[r2SCAN+rVV10] Ru(0001)-p(2×2)-O (θ = 1/4, hcp sites), S atom (bonded to H and C, and to Ru of the surface; donating an H bond to O) of intact adsorbed HexSH, coverage 0.99 per nm²: bond length S-H = 1.35 Å, bond length S-C = 1.83 Å, bond length S-Ru (to the surface) = 2.40 Å, hydrogen-bond length from H to its acceptor (donated to O) = 2.21 Å, height above the adsorbate-free surface's top heavy atom = 1.2 Å
[r²SCAN] amorphous phase of In-Ga-Zn-O with 3:1:1 cation stoichiometry, O atom (bonded to 3 In and 1 Zn; 2.86 Å from the defect) at an O vacancy (charge +2; the missing O was bonded to 3 In and 1 Ga; nearest metals Ga at 2.1 Å, In at 2.5 Å, In at 2.5 Å, In at 2.7 Å and In at 3.3 Å) (remark: such values missed their lab check; a learned potential made the glass): quadrupole coupling C_Q of ¹⁷O = 2.05 MHz, field-gradient asymmetry η = 0.71
[r²SCAN] amorphous phase of In-Ga-Zn-O with 2:2:1 cation stoichiometry, O atom (bonded to 1 In, 1 Ga and 1 Zn at 1.80 to 2.09 Å) (the higher in coupling of 2 such), defect-free, quenched sample 4 (remark: such values missed their lab check; a learned potential made the glass): quadrupole coupling C_Q of ¹⁷O = 4.83 MHz, field-gradient asymmetry η = 0.77
[r2SCAN+rVV10//rev-vdW-DF2] Co/Si-terminated CoSi2(110) with adsorbed Co(CO)2 (remark: the same calculation in rev-vdW-DF2 missed its lab check; some starts fell apart, so it may be short-lived): formation energy (against Co(s), CH4(g), H2O(g) and H2(g)) = 2.98 eV
[r²SCAN] TiP-type ZrAs [P63/mmc], r2SCAN structure: mean Fermi velocity = 4.82 ×10⁵ m/s
[r2SCAN+rVV10] one Ta atom on suspended single-layer 1H-WS2 with a pair of neighbouring V_S in the upper face (remark: this method missed its lab check): binding energy (at its deepest site, against the free atom, positive if bound) = 6.71 eV, energy relative to bulk Ta (at its deepest site) = 1.60 eV, energy relative to an adatom on the pristine sheet (at its deepest site) = -4.36 eV
[ωB97X-D3(BJ)] gaseous Zr(O)H⁺, singlet, cation of: hydridooxozirconium: Zr-O distance = 1.677 Å, Zr-H distance = 1.804 Å, H-Zr-O angle = 101 degrees
[r²SCAN] an O vacancy in amorphous InGaZnO4, mean over O sites bonded to 2 Ga + 1 Zn (remark: a learned potential made the glass; not checked against measurements): energy relative to the average O site (charge +2) = 0.08 eV
[HSE] rhombohedral PZT 50/50 (Pb2ZrTiO6) [R3m], aluminum substituting for titanium (AlTi), with the pure elements as reservoirs (remark: a lower state may be missing; a hybrid suits this metal reservoir poorly; not checked against measurements): formation energy with Fermi level in mid gap = 1.61 eV, most stable charge with Fermi level in mid gap = -1 e, formation energy with Fermi level at valence band top (charge +1) = 3.13 eV, formation energy with Fermi level at valence band top (charge -1) = 3.58 eV
[r2SCAN-D4//PBE0-D3(BJ)] gas-phase reaction SiH3(NsBu2) + NH3 → SiH2(NH2)(NsBu2) + H2: reaction enthalpy at 298 K = -55.5 kJ/mol
[HSE06 (partly with r2SCAN force constants) + T-matrix and Boltzmann transport] wurtzite zinc(II) oxide, fluorine substituting for oxygen (FO), charge +1, no free-carrier scattering, 1e20 defects/cm³ (remark: the same calculation in r2SCAN missed its lab check on dopants that give free carriers; the defect's scattering is probably a little low; the longest shear waves are probably too slow): mean phonon-defect scattering rate from the force-constant change alone (0.5 THz) = 0.0053 ns⁻¹, mean phonon-defect scattering rate from the force-constant change alone (1 THz) = 0.083 ns⁻¹
[r²SCAN] Ti-doped antipolar orthorhombic Pbca ZrO2 with 6.25% of the cation sites occupied by Ti, clamped to the polar phase's (001) plane at -1% biaxial strain, in its own lowest orientation, one quasi-random Zr30Ti2O64 cell (remark: not checked against measurements): energy relative to the polar Pca21 film = -11.5 meV per formula unit
[PW6B95-D3(BJ)//ωB97X-D3(BJ)] Mo(CO)5···HOSiH2OSiH2OH reactant complex on the gas-phase reaction path to MoH(OSiH2OSiH2OH)(CO)5, singlet; second reactant: a molecular model of a pair of neighbouring silanols; surface modeled: silica (remark: not checked against measurements): enthalpy at 298 K relative to the separated reactants = -95.0 kJ/mol
[scalar-relativistic r2SCAN] an isolated pair of neutral Ne and Xe atoms, lowest electronic state found, spin-unrestricted: net number of unpaired spins (3 Å apart) = 0.00, net number of unpaired spins (3.25 Å apart) = 0.00
[r2SCAN+rVV10] Si(100)-(2×1), with one NH2 and one H on each dimer, and every NH2 on the same side of the row, band of the bend of SiH bonded to three Si (4 modes per cell) at the reacting site before the step N-H* + MoO2Cl2 → N-MoO2Cl* + HCl, 1.2 nm² cell (remark: not checked against measurements; this method's intensities are noisy on Si and Ge, and weak ones by twofold or more): infrared intensity (per cell, field normal to the surface) = 0.9 km/mol
[r2SCAN+rVV10] Al0.83Sc0.17N, layered hexagonal, buckling suppressed by constraint, Y dopant on 4.17% of cation sites, stress-free, one quasi-random Al38Sc8Y2N48 cell: effective coordination number of Al = 4.5, mean bond length of Al = 1.968 Å, effective coordination number of Y = 4.9, mean bond length of Y = 2.186 Å, effective coordination number of Sc = 4.9, mean bond length of Sc = 2.095 Å
[transition-state theory on rev-vdW-DF2//r2SCAN+rVV10] clean (100) surface of TiN, reaction [C2H5O]* + Ru(EtCp)(dmpd) → dmpd* + [C2H5O]Ru(EtCp) (Ru(EtCp)(dmpd) = (2,4-dimethylpentadienyl)(ethylcyclopentadienyl)ruthenium) at a full inhibitor layer of ethanol (bound by EtOH → C2H5O* + ½ H2; 6.7 per nm²), less one molecule per cell,, 1.78 nm² cell, gas at 10 Pa (remark: not checked against measurements; from a constrained structure, not a true saddle; with estimated vibrations): log10 of the rate constant of the reaction from the adsorbed state in s⁻¹ (250 °C) = -43.3
[ωB97M-V//ωB97X-D3(BJ)] the gas-phase dissociation Mg(CF3)2⁺ (rearranged) → Mg(CF3)⁺ + CF3 (remark: not checked against measurements): dissociation energy at 0 K = 0.89 eV
[optB88-vdW//rev-vdW-DF2] dissociative step CoH → Co + H with all species adsorbed on Co/Si-terminated CoSi(100) (remark: the same calculation in rev-vdW-DF2 missed its lab check; the top lies below the separated reactants or products): activation barrier from the adsorbed reactant = 0.37 eV
[optB86b-vdW] antiparallel bilayer of SnS2 on HfS2 midway between AbC AcB and AbC BaC stacking, sites lettered from the bottom, anions in capitals, strained to a common lattice (remark: not checked against measurements; sensitive to the choice of valence shells): energy relative to AbC AcB stacking = 19.12 meV per unit cell, interlayer spacing between the facing atomic planes = 3.106 Å
[LDA] a bilayer of MoSSe (Se-Mo-S from the bottom) on MoSSe (S-Mo-Se from the bottom) sliding from AbA BcB to AbA CaC stacking, sites lettered from the bottom, anions in capitals (remark: not checked against measurements): lattice constant (fixed at the lone layer's) = 3.182 Å, change in the electrostatic potential step (vacuum above minus below) = 100.9 mV, switchable 2D polarization (half the magnitude of the change in the vertical dipole per area) = 0.447 pC/m, sliding barrier = 17.49 meV per unit cell, sliding barrier per area = 1.996 meV/Å², peak interlayer shear stress = 555 MPa
[r2SCAN+rVV10] head-to-tail 90° domain wall on (101) in tetragonal PbTiO3 (remark: not checked against measurements): calculated band gap (of a single domain, on the supercell's k-mesh) = 2.04 eV, calculated band gap (with the walls, on the supercell's k-mesh) = 2.08 eV, valence band edge relative to a single domain's = -0.01 eV, conduction band edge relative to a single domain's = 0.03 eV, size of the potential step across the wall = 0.14 eV
[r2SCAN+rVV10] unsupported 8-cation-layer (100) slab cleaved from ferroelectric o-Hf0.5Zr0.5O2 (Pca21), polar axis c, Hf and Zr in alternate planes, bare (remark: not checked against measurements): effective coordination number in cation layer 7 (counted from the polarization's positive face) = 6.2, effective coordination number in cation layer 8 (counted from the polarization's positive face) = 4.8
[B2GP-PLYP-D3(BJ)//ωB97X-D3(BJ)] gas-phase dissociation AlH3(NCMe) → AlH3 + MeCN, NCMe: acetonitrile (remark: not checked against measurements): bond dissociation energy at 0 K = 0.87 eV
[B2GP-PLYP-D3(BJ)//ωB97X-D3(BJ)] dissociative electron capture by gaseous IrCl4 to give IrCl3⁻ and atomic chlorine (remark: not checked against measurements; a ground state's spin is unsure): thermochemical threshold energy at 0 K = -1.11 eV
[PBEsol ΔSCF on r2SCAN+rVV10 geometries] bare Mo(110), Mo atom (bonded to 10 C, and to 3 Mo of the surface) of intact adsorbed Mo(C6H6)2, coverage 0.89 per nm² (remark: its lab check passed, but had no case like this; partly dissociated, with a bond stretched by over 18%; at best metastable, as a reacted form is lower; less sure for a transition metal in a compound): core-level Mo 3d5/2 binding energy (from the Fermi level, calibrated to one measured line) = 228.00 eV, core-level Mo 3d5/2 binding-energy shift (relative to the substrate's own line) = 0.11 eV
[ωB97X-D3(BJ)] gaseous SeEt2⁺, doublet, cation of: diethylselenium: Hirshfeld charge on the Se atom = 0.52 e, Hirshfeld charge on each ethyl ligand = 0.24 e, Hirshfeld spin population on the Se atom = 0.85, Hirshfeld spin population on each ethyl ligand = 0.07
[ωB97M-V/SMD//B3LYP-D4 with 12 explicit outer waters] aqueous [Ga(C3H3NS)(H2O)5]³⁺, octahedral, singlet, ligand bound by 1 ring N; ligand, in any protonation state: thiazole: total intrinsic atomic orbital charge on the outer waters = 0.93 e
[r2SCAN+rVV10] In-Y co-doped wurtzite AlN with 12.5% In and 12.5% Y on the cation sites, stress-free, one quasi-random Al36In6Y6N48 cell: longitudinal sound speed along c at open circuit = 8.70 km/s
[r2SCAN-D4//ωB97X-D3(BJ)] gas-phase dissociative electron attachment e⁻ + Al(vinyl) → Al⁻ + C2H3 (remark: not checked against measurements): thermochemical threshold energy at 0 K = 2.57 eV
[optB88-vdW//rev-vdW-DF2] reaction Mo(PF3)6* → Mo(PF3)5* + PF3* on Si-terminated tetragonal MoSi2(112) precovered with 15.7 Si per nm², 1.65 nm² cell (remark: this method puts whole depositions too far uphill; the surface itself rearranges; the layer rearranges into a lower form than its reference; the search may have missed a lower arrangement of the layer; the layer is metastable): reaction energy (each species adsorbed separately) = -0.79 eV
[ωB97M-V without VV10//ωB97X-D3(BJ)] gaseous AsH2(NH2), name: aminoarsine (remark: not checked against measurements): mean static electronic polarizability = 6.47 Å³